Simulation summary

Compound  Space group  Theory  Result
IrNp3O12Rb2  R-3m  r2SCAN meta-GGA  site moments (Ir) -0.46 μB
Ce3LaRb4Te8  R-3m  r2SCAN+rVV10  sizes of spin moments (with spin-orbit coupling, Ce) 1.03 μB; net spin moment (with spin-orbit coupling) 0.99 μB per formula unit
PdTi2W  P4/mmm  r2SCAN meta-GGA  calculated band gap 0.00 eV
Cu2Zn  Cmcm  r2SCAN meta-GGA  interband ε2 (3 eV) 6.3; interband ε2 (5 eV) 6.6